First-principles data

DFT (PBE) run on perovskite calcium ruthenium trioxide, (100)-oriented surface, slab thickness = 11.1 Å finished: magnetic moment per atom = 0.33 μ_B/atom
DFT (PBEsol) run on Ni2MnGa, (100)-oriented film, ~8 Å slab cut parallel to {110} of the tetragonal parent structure, with W occupying the outermost Mn sites finished: magnetic moment per atom = 0.38 μ_B/atom
r2SCAN+D3(BJ) run on Li2VAlO4 (Pmmn), (100)-oriented surface, slab thickness = 6.0 Å finished: magnetic moment per atom = 0.25 μ_B/atom
DFT (r2SCAN) run on CrTaO4 (I41md) finished: magnetic moment per atom = 0.50 μ_B/atom
PW91 run on TiVO4 (Cmmm), (100)-oriented surface, slab thickness = 9.8 Å finished: magnetic moment per atom = 0.17 μ_B/atom
DFT (PBE) run on NbMnGe (P-62m) finished: magnetic moment per atom = 0.26 μ_B/atom
DFT (LDA) run on Pt2Ni3, (100)-oriented film, ~8 Å thick ({211} of the parent cubic lattice), outermost Pt replaced by Au finished: magnetic moment per atom = 0.46 μ_B/atom
SCAN run on rhombohedral chromium tribromide, ultrathin sheet, 2-layer-thick film finished: magnetic moment per atom = 0.75 μ_B/atom
optB88-vdW run on fcc cobalt, (111)-oriented surface, slab thickness = 12.2 Å finished: magnetic moment per atom = 1.65 μ_B/atom
DFT (PBEsol) run on tetrataenite (NiFe), (110)-oriented surface, slab thickness = 7.0 Å finished: magnetic moment per atom = 1.67 μ_B/atom
DFT (r2SCAN) run on NiWO4 (P2/c), (001) surface, 4.9 Å film finished: magnetic moment per atom = 0.33 μ_B/atom
DFT (LDA) run on MnZnBr4 (P2/m), sheet, 2 layers finished: magnetic moment per atom = 0.83 μ_B/atom